DFT results

r2SCAN gives monoclinic HfO8Th3 (#14) a computed band gap of 4.88 eV.
HSEsol gives triclinic Mg23S8Sb2Se15 (#1) a computed E_gap with SO coupling of 1.54 eV, a calculated density of 3.08 g/cc and an energy relative to competing phases of 135 meV atom⁻¹.